Computed values

aqueous hydrolysis of the Si–O bond in the Al silicate model cluster Si(OH)$_{3}$-OAl(OH)$_{2}$(H$_{2}$O) with the assistance of H$_{3}$PO$_{4}$ (extra explicit waters: 3, etchant: 1 M, mechanism: associative) was studied in PBE0-D3(BJ)/SMD//B3LYP-D4 (remark: this method missed its lab check; the metal has fewer neighbors than in many solids, so may react far more easily than its film; the metal may hold too few waters; forms with a further bridge, which can be much lower, were left out), where its effective activation Gibbs energy at 25 °C (maximum rise above the lowest preceding minimum, reactants included) equals 70.6 kJ mol⁻¹ and its per-bond log10 TST rate (rate in s⁻¹) for 1 M etchant at T = 25 °C equals 0.4. Si-H bond breaking of Si(GeH$_{3}$)$_{3}$-H, modeling SiGe, by water with the help of NH$_{3}$ in aqueous medium (extra explicit waters: 3, etchant: 1 M, mechanism: associative) was studied in PBE0-D3(BJ)/SMD//B3LYP-D4 (remark: this method missed its lab check), where its effective activation Gibbs energy at 25 °C (maximum rise above the lowest preceding minimum, reactants included) equals 98.5 kJ mol⁻¹ and its per-bond log10 TST rate (rate in s⁻¹) for 1 M etchant at T = 25 °C equals -4.5. the aqueous cleavage of the Si-O bond of Si(OH)F2-OH by water (3 further explicit waters, in pure water, associative path) was studied in ωB97M-V/SMD//B3LYP-D4 (remark: this method missed its lab check), where its effective activation Gibbs energy at 25 °C (maximum rise above the lowest preceding minimum, reactants included) equals 29.2 kJ mol⁻¹ and its base-10 logarithm of the per-bond Eyring rate (s⁻¹) in neat water at 25 °C equals 7.7. Within LC-ωPBE-D3(BJ)/SMD//B3LYP-D4, the aqueous oxidation of the Si-Si bond of Si(SiH3)(OH)2-SiH3 (a cluster model of silicon) by H2O2 (6 further explicit waters, etchant at 1 mol/L, an alternative to the lowest path found, multistep oxidation) (remark: this method missed its lab check) is found to have an effective activation Gibbs energy at 25 °C (maximum rise above the lowest preceding minimum, reactants included) of 116.1 kJ mol⁻¹. the aqueous cleavage of the Si-O bond of Si(OSiH3)(OH)2-OSiH3 (a cluster model of SiO2) by OH⁻ (2 further explicit waters, etchant at 1 mol/L, associative path) was studied in DLPNO-CCSD(T)/CBS//B3LYP-D4 plus ωB97M-V/SMD solvation (remark: this method missed its lab check), where its effective activation Gibbs energy at 25 °C (maximum rise above the lowest preceding minimum, reactants included) equals 58.1 kJ mol⁻¹ and its per-bond log10 TST rate (rate in s⁻¹) for 1 M etchant at T = 25 °C equals 2.6. Within PBE0-D3(BJ)/SMD//B3LYP-D4, HCl attack on an AlCl2(H2O)-OAl(OH)2(H2O) cluster representing Al2O3 with Al–O bond rupture in aqueous medium (reactants plus 3 explicit H2O, preformed etchant complex conc. 1 M, incoming group attaches to the metal first) (remark: this method missed its lab check; the metal has fewer neighbors than in many solids, so may react far more easily than its film; the metal may hold too few waters; ωB97M-V's barriers on metals are below measured ones; forms with a further bridge, which can be much lower, were left out) is found to have an effective activation Gibbs energy at 25 °C (maximum rise above the lowest preceding minimum, reactants included) of 68.0 kJ mol⁻¹ and a common logarithm of the transition-state theory (TST) rate per bond per second with 1 molar pre-associated etchant at 25 °C of 0.9. Within LC-ωPBE-D3(BJ)/SMD//B3LYP-D4, the aqueous cleavage of the Si-O bond of Si-OH at a corner of the cube Si8O12, whose other corners bear H (a cluster model of SiO2) by water (helped by H3PO4) (3 further explicit waters, etchant at 1 mol/L, an alternative to the lowest path found, associative path) (remark: this method missed its lab check) is found to have an effective activation Gibbs energy at 25 °C (maximum rise above the lowest preceding minimum, reactants included) of 79.6 kJ mol⁻¹. the aqueous cleavage of the Si-As bond of SiH2(OH)-AsH2 (a cluster model of arsenic-doped silicon) by HF with H3O⁺ (3 extra explicit H2O, [preassociated etchant] = 1 M, associative mechanism) was studied in r2SCAN-D4/SMD//B3LYP-D4 (remark: this method missed its lab check), where its effective activation Gibbs energy at 25 °C (maximum rise above the lowest preceding minimum, reactants included) equals 52.6 kJ mol⁻¹ and its common logarithm of the transition-state theory (TST) rate per bond per second with 1 molar pre-associated etchant at 25 °C equals 3.6. Within PBE0-D3(BJ)/SMD//B3LYP-D4, aqueous Si-O scission with H$_{3}$PO$_{4}$ as the etching species (Si(OH)$_{3}$-OSi(OH)$_{3}$ cluster for SiO$_{2}$) (extra explicit waters: 6, etchant: 1 M, mechanism: associative, path: alternative to the lowest found) (remark: this method missed its lab check) is found to have an effective activation Gibbs energy at 25 °C (maximum rise above the lowest preceding minimum, reactants included) of 73.6 kJ mol⁻¹. Within r2SCAN-D4/SMD//B3LYP-D4, the aqueous cleavage of the Si-O bond of Si(NH2)3-OSiH3 (a cluster model of silicon oxynitride) by HF with H3PO4 (3 further explicit waters, etchant at 1 mol/L, its parts already together, associative path) (remark: this method missed its lab check; probably overstates the barrier, as another protonated group would leave first; a deeper minimum may come first, from which it would be higher) is found to have an effective activation Gibbs energy at 25 °C (maximum rise above the lowest preceding minimum, reactants included) of 96.5 kJ mol⁻¹ and a common logarithm of the transition-state theory (TST) rate per bond per second with 1 molar pre-associated etchant at 25 °C of -4.1. the aqueous cleavage of the Si-H bond of Si-H at a corner of a ten-atom cage cut from silicon and capped with H, as on a (111) face (a cluster model of silicon) by HF2⁻ with NH4⁺ (3 further explicit waters, etchant at 1 mol/L, its parts already together, direct path with no adduct) was studied in LC-ωPBE-D3(BJ)/SMD//B3LYP-D4 (remark: this method missed its lab check), where its effective activation Gibbs energy at 25 °C (maximum rise above the lowest preceding minimum, reactants included) equals 136.1 kJ mol⁻¹ and its common logarithm of the transition-state theory (TST) rate per bond per second with 1 molar pre-associated etchant at 25 °C equals -11.0. the aqueous cleavage of the Si-O bond of Si-OH at a corner of the cube Si8O12, whose other corners bear H (a cluster model of SiO2) by water (+3 explicit H2O, pure H2O, associative) was studied in PBE0-D3(BJ)/SMD//B3LYP-D4 (remark: this method missed its lab check), where its effective activation Gibbs energy at 25 °C (maximum rise above the lowest preceding minimum, reactants included) equals 91.8 kJ mol⁻¹ and its base-10 logarithm of the per-bond Eyring rate (s⁻¹) in neat water at 25 °C equals -3.3. Within ωB97M-V/C-PCM//B3LYP-D4, the aqueous cleavage of the Si-O bond of Si(CH2CH2CF3)(OH)2-OSiH3 (a cluster model of a low-k film or a silane's monolayer) by water (3 further explicit waters, in pure water, associative path) (remark: this method missed its lab check) is found to have an effective activation Gibbs energy at 25 °C (maximum rise above the lowest preceding minimum, reactants included) of 109.3 kJ mol⁻¹ and a base-10 logarithm of the per-bond Eyring rate (s⁻¹) in neat water at 25 °C of -6.3. aqueous peracetic acid with HF oxidizing the Ge-Ge bond of the germanium model cluster GeH(GeH$_{3}$)$_{2}$-GeH$_{3}$ (+3 explicit H2O, [preassociated etchant] = 1 M, one-step oxidation) was studied in LC-ωPBE-D3(BJ)/SMD//B3LYP-D4 (remark: this method missed its lab check; B3LYP-D4 and ωB97M-V disagree, so the saddle may be misplaced; ωB97M-V's barriers for Ge and SiGe are far above those from measured etch rates), where its effective activation Gibbs energy at 25 °C (maximum rise above the lowest preceding minimum, reactants included) equals 169.0 kJ mol⁻¹ and its common logarithm of the transition-state theory (TST) rate per bond per second with 1 molar pre-associated etchant at 25 °C equals -16.8. Si-N bond scission by aqueous H$_{3}$PO$_{4}$ in Si(NHSiH$_{3}$)$_{2}$(NH$_{2}$)-NH$_{2}$ (a model cluster for Si3N4) (extra explicit waters: 3, etchant: 1 M, mechanism: associative) was studied in r2SCAN-D4/SMD//B3LYP-D4 (remark: this method missed its lab check; rough, as its top isn't a saddle; ωB97M-V's Si-N barriers are far below those from measured etch rates), where its effective activation Gibbs energy at 25 °C (maximum rise above the lowest preceding minimum, reactants included) equals 19.9 kJ mol⁻¹ and its per-bond log10 TST rate (rate in s⁻¹) for 1 M etchant at T = 25 °C equals 9.3. the wet-etch step in which H$_{3}$PO$_{4}$ in water breaks the Si-C bond of the SiC or SiCO model cluster SiF$_{3}$-CH$_{2}$SiH$_{3}$ (extra explicit waters: 3, etchant: 1 M, mechanism: associative) was studied in ωB97M-V/SMD//B3LYP-D4 (remark: this method missed its lab check), where its effective activation Gibbs energy at 25 °C (maximum rise above the lowest preceding minimum, reactants included) equals 149.5 kJ mol⁻¹, its per-bond log10 TST rate (rate in s⁻¹) for 1 M etchant at T = 25 °C equals -13.4 and its Eyring log(k$_{2}$/M⁻¹ s⁻¹) per bond at 25 °C and infinite dilution equals -13.4. Within ωB97M-V/C-PCM//B3LYP-D4, the aqueous cleavage of the Si-O bond of Si(CH$_{2}$CH$_{2}$CF$_{3}$)(OH)$_{2}$-OSiH$_{3}$ (a cluster model of a low-k film or a silane's monolayer) by HF with H$_{3}$O⁺ (associative route in 1 M pre-associated etchant with 3 extra explicit solvent waters, an alternative to the lowest-lying route located) (remark: this method missed its lab check) is found to have an effective activation Gibbs energy at 25 °C (maximum rise above the lowest preceding minimum, reactants included) of 89.0 kJ mol⁻¹. HF$_{2}$⁻ cleavage of Si-O in Si(CF$_{3}$)(OH)$_{2}$-OSiH$_{3}$(aq), a cluster model of a low-κ film or a silane monolayer (extra explicit waters: 3, etchant: 1 M, mechanism: associative) was studied in PBE0-D3(BJ)/SMD//B3LYP-D4 (remark: this method missed its lab check), where its effective activation Gibbs energy at 25 °C (maximum rise above the lowest preceding minimum, reactants included) equals 31.6 kJ mol⁻¹ and its per-bond log10 TST rate (rate in s⁻¹) for 1 M etchant at T = 25 °C equals 7.3. Within PBE0-D3(BJ)/SMD//B3LYP-D4, the reaction Si(SiH$_{3}$)(OH)$_{2}$-SiH$_{3}$ + OH⁻ (Si-Si cleavage, aqueous, Si cluster model) (1 extra explicit H2O, etchant concentration 1 mol/L, stepwise via adduct) (remark: this method missed its lab check; with so few waters the barrier may be far off) is found to have an effective activation Gibbs energy at 25 °C (maximum rise above the lowest preceding minimum, reactants included) of 46.9 kJ mol⁻¹ and a per-bond log10 TST rate (rate in s⁻¹) for 1 M etchant at T = 25 °C of 4.6. Within ωB97M-V/SMD//B3LYP-D4, the aqueous oxidation of the Si-H bond of SiH-H on an edge of a ten-atom cage cut from silicon and capped with H, as on a (100) face (a cluster model of silicon) by ClO⁻ (multistep oxidation in 1 M etchant with 3 extra explicit solvent waters) (remark: this method missed its lab check; only the oxidant's O transfer was searched, and its Cl transfer may be much faster) is found to have an effective activation Gibbs energy at 25 °C (maximum rise above the lowest preceding minimum, reactants included) of 94.5 kJ mol⁻¹, a per-bond log10 TST rate (rate in s⁻¹) for 1 M etchant at T = 25 °C of -3.8 and an Eyring log(k$_{2}$/M⁻¹ s⁻¹) per bond at 25 °C and infinite dilution of -3.8. Within ωB97M-V/C-PCM//B3LYP-D4, silicon nitride Si-N hydrolysis (aqueous, H$_{2}$PO$_{4}$⁻-assisted, cluster model SiF$_{3}$-N(SiH$_{3}$)$_{2}$) (extra explicit waters: 3, etchant: 1 M, mechanism: associative, path: alternative to the lowest found) (remark: this method missed its lab check; ωB97M-V's Si-N barriers are far below those from measured etch rates) is found to have an effective activation Gibbs energy at 25 °C (maximum rise above the lowest preceding minimum, reactants included) of 60.7 kJ mol⁻¹. Within r2SCAN-D4/SMD//B3LYP-D4, Si-O cleavage by aqueous HF/HCl in a Si(OSiH$_{3}$)(OH)F-OSiH$_{3}$ cluster representing SiO$_{2}$ (3 extra explicit H2O, [preassociated etchant] = 1 M, associative mechanism) (remark: this method missed its lab check) is found to have an effective activation Gibbs energy at 25 °C (maximum rise above the lowest preceding minimum, reactants included) of 48.4 kJ mol⁻¹ and a common logarithm of the transition-state theory (TST) rate per bond per second with 1 molar pre-associated etchant at 25 °C of 4.3. Within PBE0-D3(BJ)/SMD//B3LYP-D4, the aqueous cleavage of the Si-Sb bond of SiH2(OH)-SbH2 (a cluster model of antimony-doped silicon) by HF2⁻ with NH4⁺ (3 extra explicit H2O, [preassociated etchant] = 1 M, associative mechanism) (remark: this method missed its lab check) is found to have an effective activation Gibbs energy at 25 °C (maximum rise above the lowest preceding minimum, reactants included) of 49.8 kJ mol⁻¹ and a common logarithm of the transition-state theory (TST) rate per bond per second with 1 molar pre-associated etchant at 25 °C of 4.1. Within LC-ωPBE-D3(BJ)/SMD//B3LYP-D4, H$_{3}$O⁺-mediated W–O bond hydrolysis in WO$_{2}$(OH)–OWO$_{2}$OH (WO$_{3}$ cluster model) in aqueous solution (no extra explicit waters, [etchant] = 1 mol/L, by hydrolysis) (remark: this method missed its lab check; rough, as its top isn't a saddle; the metal has fewer neighbors than in many solids, so may react far more easily than its film; the metal may hold too few waters; with so few waters the barrier may be far off; ωB97M-V's barriers on metals are below measured ones; forms with a further bridge, which can be much lower, were left out) is found to have an effective activation Gibbs energy at 25 °C (maximum rise above the lowest preceding minimum, reactants included) of 34.9 kJ mol⁻¹ and a per-bond log10 TST rate (rate in s⁻¹) for 1 M etchant at T = 25 °C of 6.7. wet-chemical oxidation of the Si-Si bond in the SiGe model cluster Si(OH)$_{3}$-Si(GeH$_{3}$)$_{3}$ by aqueous HO$_{2}$⁻ (multistep oxidation in 1 M etchant with 3 extra explicit solvent waters) was studied in ωB97M-V/SMD//B3LYP-D4 (remark: this method missed its lab check), where its effective activation Gibbs energy at 25 °C (maximum rise above the lowest preceding minimum, reactants included) equals 41.8 kJ mol⁻¹, its per-bond log10 TST rate (rate in s⁻¹) for 1 M etchant at T = 25 °C equals 5.5 and its Eyring log(k$_{2}$/M⁻¹ s⁻¹) per bond at 25 °C and infinite dilution equals 8.7. Within ωB97M-V/SMD//B3LYP-D4, the aqueous cleavage of the Sn-O bond of Sn(OH)F2-OSn(OH)3 (a cluster model of SnO2) by HCl (3 further explicit waters, etchant at 1 mol/L, its parts already together, a path on which the metal first binds the new group) (remark: this method missed its lab check; the metal has fewer neighbors than in many solids, so may react far more easily than its film; the metal may hold too few waters; ωB97M-V's barriers on metals are below measured ones; forms with a further bridge, which can be much lower, were left out) is found to have an effective activation Gibbs energy at 25 °C (maximum rise above the lowest preceding minimum, reactants included) of 57.0 kJ mol⁻¹ and a common logarithm of the transition-state theory (TST) rate per bond per second with 1 molar pre-associated etchant at 25 °C of 2.8. Within ωB97M-V/C-PCM//B3LYP-D4, hydrolytic cleavage of the germanium–silicon bond of the SiGe model compound Ge(SiH$_{3}$)(OH)$_{2}$-SiH$_{3}$ by H2O in an aqueous medium (pure water, 2 explicit water molecules added, direct adduct-free alternative to the lowest pathway identified) (remark: this method missed its lab check; ωB97M-V's barriers for Ge and SiGe are far above those from measured etch rates) is found to have an effective activation Gibbs energy at 25 °C (maximum rise above the lowest preceding minimum, reactants included) of 172.1 kJ mol⁻¹. Within ωB97M-V/C-PCM//B3LYP-D4, the oxidation of Si(OH)$_{3}$-H at its Si-H bond by HCl-containing aqueous H$_{2}$O$_{2}$ (3 extra explicit water molecules, etchant 1 M with components pre-complexed, non-lowest alternative, multi-step oxidation) (remark: this method missed its lab check) is found to have an effective activation Gibbs energy at 25 °C (maximum rise above the lowest preceding minimum, reactants included) of 109.5 kJ mol⁻¹. Within ωB97M-V/C-PCM//B3LYP-D4, Si–O bond cleavage in Si(OH)$_{3}$-OSiH$_{3}$ (a cluster model of SiO$_{2}$) by H$_{3}$PO$_{4}$ together with H$_{3}$O⁺ in aqueous solution (3 extra explicit H2O, [preassociated etchant] = 1 M, associative mechanism) (remark: this method missed its lab check; a lower path may exist) is found to have an effective activation Gibbs energy at 25 °C (maximum rise above the lowest preceding minimum, reactants included) of 91.6 kJ mol⁻¹ and a common logarithm of the transition-state theory (TST) rate per bond per second with 1 molar pre-associated etchant at 25 °C of -3.3. Within PBE0-D3(BJ)/SMD//B3LYP-D4, the aqueous cleavage of the Si-N bond of Si(NH2)F2-NHSiH3 (a cluster model of silicon nitride) by OH⁻ with N(CH3)4⁺ (3 further explicit waters, etchant at 1 mol/L, its parts already together, associative path) (remark: this method missed its lab check; ωB97M-V's Si-N barriers are far below those from measured etch rates) is found to have an effective activation Gibbs energy at 25 °C (maximum rise above the lowest preceding minimum, reactants included) of 49.0 kJ mol⁻¹ and a common logarithm of the transition-state theory (TST) rate per bond per second with 1 molar pre-associated etchant at 25 °C of 4.2. Within PBE0-D3(BJ)/SMD//B3LYP-D4, the wet-etch step in which H$_{3}$PO$_{4}$ in water breaks the Si-C bond of the SiC or SiCO model cluster Si(OH)$_{2}$F-CH$_{2}$SiH$_{3}$ (extra explicit waters: 3, etchant: 1 M, mechanism: associative) (remark: this method missed its lab check) is found to have an effective activation Gibbs energy at 25 °C (maximum rise above the lowest preceding minimum, reactants included) of 150.3 kJ mol⁻¹ and a per-bond log10 TST rate (rate in s⁻¹) for 1 M etchant at T = 25 °C of -13.5. the aqueous cleavage of the Si-Si bond of Si(OH)-Si at a corner of a ten-atom cage cut from silicon and capped with H, as on a (111) face (a cluster model of silicon) by HF2⁻ with NH4⁺ (3 further explicit waters, etchant at 1 mol/L, its parts already together, associative path) was studied in LC-ωPBE-D3(BJ)/SMD//B3LYP-D4 (remark: this method missed its lab check), where its effective activation Gibbs energy at 25 °C (maximum rise above the lowest preceding minimum, reactants included) equals 95.0 kJ mol⁻¹ and its common logarithm of the transition-state theory (TST) rate per bond per second with 1 molar pre-associated etchant at 25 °C equals -3.8.